| Compound | Symmetry | Functional | Result |
|---|---|---|---|
| V2WO6 | P42/mnm | r2SCAN+U | nearest neighbours (W–O) 1.91 Å; nearest neighbours (V–O) 1.98 Å |
| CsTl2MgF5 | No. 71 | DFT (r2SCAN) | nearest neighbours (Mg–F) 1.99 Å; nearest neighbours (Tl–F) 2.74 Å; nearest neighbours (Cs–F) 3.11 Å |
| CaCu5In2 | No. 71 | DFT (r2SCAN) | nearest neighbours (Cu–Cu) 2.41 Å; nearest neighbours (Cu–In) 2.63 Å; nearest neighbours (Ca–Cu) 3.08 Å |
| LaIr2GaSn | No. 129 | DFT (r2SCAN) | nearest neighbours (Ir–Ga) 2.53 Å; nearest neighbours (Ir–Sn) 2.62 Å; nearest neighbours (La–Ir) 3.36 Å |
| Au2Zn5 | C2/c | DFT (r2SCAN) | nearest neighbours (Au–Zn) 2.56 Å; nearest neighbours (Zn–Zn) 2.69 Å |
| ScMg14Zr | P4/mmm | DFT (r2SCAN) | nearest neighbours (Mg–Mg) 3.05 Å; nearest neighbours (Mg–Zr) 3.08 Å; nearest neighbours (Sc–Mg) 3.11 Å |
| Sc4PdZnGa2 | R-3m | DFT (r2SCAN) | nearest neighbours (Sc–Pd) 2.85 Å; nearest neighbours (Sc–Ga) 2.86 Å; nearest neighbours (Sc–Zn) 2.89 Å |
| Rb3AcNp2O9 | No. 164 | r2SCAN+U | nearest neighbours (Np–O) 2.01 Å; nearest neighbours (Ac–O) 2.46 Å; nearest neighbours (Rb–O) 3.08 Å |
| C12H24Cl2CuN4O18Sr2 | No. 2 | r2SCAN+rVV10 | nearest neighbours (Sr–O) 2.50 Å |
| Rb2Bi(IO3)5 | No. 39 | DFT (r2SCAN) | nearest neighbours (I–O) 1.80 Å; nearest neighbours (Bi–O) 2.38 Å; nearest neighbours (Rb–O) 2.83 Å |
| La2Pd2Ge | No. 15 | DFT (r2SCAN) | nearest neighbours (Pd–Ge) 2.74 Å; nearest neighbours (La–Pd) 2.97 Å |
| V11Cr | No. 65 | DFT (r2SCAN) | nearest neighbours (V–V) 2.56 Å; nearest neighbours (V–Cr) 2.57 Å |
| YFe(AsO4)2 | No. 119 | r2SCAN+U | nearest neighbours (As–O) 1.68 Å; nearest neighbours (Fe–O) 2.17 Å; nearest neighbours (Y–O) 2.24 Å |
| CeIr3 | No. 194 | DFT (r2SCAN) | nearest neighbours (Ir–Ir) 2.63 Å; nearest neighbours (Ce–Ir) 3.03 Å |
| Ta4Nb2Ge3C3 | No. 15 | DFT (r2SCAN) | nearest neighbours (Ta–C) 2.19 Å; nearest neighbours (Nb–C) 2.23 Å; nearest neighbours (Nb–Ge) 2.69 Å |
| Sr6GaAl2 | No. 71 | DFT (r2SCAN) | nearest neighbours (Al–Al) 2.59 Å; nearest neighbours (Sr–Al) 3.35 Å; nearest neighbours (Sr–Ga) 3.47 Å |